Lu3Cu3SeS5 (P31m)
functional: hybrid DFT (HSE06)
formation energy per atom: -1.5 eV per atom

CuInC4N4 (P-43m)
functional: DFT (r2SCAN)
remark: doubtful
directional harmonic mean hole mass ⟨1/mh*⟩⁻¹: 5.984 m_0

Au3Cu7 (C2/m), -1.2% uniaxial strain along [100]
functional: MACE-MPA-0 (machine-learned potential)
elastic strain energy: 0.698 meV per atom
applied uniaxial stress (σ > 0 for tension): -1.350 GPa

Cd5MgTe5S (Cm)
functional: PET-OMat-S+D3(BJ) (machine-learned potential)
V/N: 26 Å3/atom

CaYLi2Sn2 (P-3m1)
functional: DFT-PBEsol
formation energy per atom: -0.7 eV per atom

cubic CaSiO3 perovskite (Pm-3m)
functional: hybrid DFT (HSE06)
bulk elastic modulus: 244 GPa
measured: bulk modulus = 246 GPa (perovskite, third-order Birch-Murnaghan fit, X-ray diffraction compression)

Fr2KScCl6 (Fm-3m), at the lattice parameters of Fr2KAlCl6
functional: AK13
computed VBM–CBM gap: 4.9 eV

high-pressure clinoenstatite (MgSiO3)
functional: DFT (r2SCAN)
computed VBM–CBM gap: 5.6 eV
measured: MgSiO3 (enstatite, Pbca): band gap = 8.8 eV (300 K, normal-incidence specular reflectance)

Be2Si2PAs3 (C2)
functional: TPSS
computed VBM–CBM gap: 1.0 eV

RuPt3Al4 (P4/mmm)
functional: hybrid DFT (HSE06)
near-Fermi-level density of states (DOS, window half-width ≈ 0.2 eV): 0.227 states/eV per atom

MgMnF6 (P312)
functional: hybrid DFT (HSE06)
computed VBM–CBM gap: 5.0 eV

SrCaO2 (R-3m), -2% biaxial strain in the (0001) plane
functional: rigid-ion Morse (force field)
V/N: 15 Å3/atom

C10H8BrSb3O2 (P21/m)
functional: DFT (LDA)
computed Eg (direct): 0.291 eV

Fe7Pd9 (I4/mmm)
functional: DFT-PBEsol
remark: not the ground state
magnetic moment: 0.2 μB/atom

TaNbZn6 (P4/mmm)
functional: r2SCAN+rVV10
near-Fermi-level density of states (DOS, window half-width ≈ 0.2 eV): 0.317 states/eV per atom

UFeGa (P-62m)
functional: AM05
near-Fermi-level density of states (DOS, window half-width ≈ 0.2 eV): 1.653 states/eV per atom
spin polarization P close to the Fermi level: 13.48 %
largest atomic spin magnetic moment: 0.312 μB

W4Al3 (I4/mmm)
functional: RPA@r2SCAN
formation energy per atom: -0.1 eV per atom

UFe2Ge2 (I4/mmm)
functional: PET-OMat-S (machine-learned potential)
formation energy per atom: -0.2 eV per atom

ZrTiFe2Ir2Al2 (P-4m2)
functional: PET-OMat-S (machine-learned potential)
remark: without LO-TO splitting
top zone-centre optical mode: 392 1/cm

FeCo4Ni3 (Pmm2)
functional: AM05
magnetic moment: 1.3 μB/atom

CsRb3Gd4S8 (R-3m), on the lattice of CsRb3Gd4Se8
functional: DFT (r2SCAN)
bulk elastic modulus: 26 GPa

PbSb3 (R-3m)
functional: DFT (r2SCAN)
formation energy per atom: 0.0 eV per atom

TiInBr6 (R-3)
functional: SevenNet-l3i5 (machine-learned potential)
bulk elastic modulus: 16 GPa

tetragonal AgInSe2, uniaxial strain ε = +2.4% along [001]
functional: rSCAN
elastic strain energy: 1.192 meV per atom
applied uniaxial stress (σ > 0 for tension): 0.581 GPa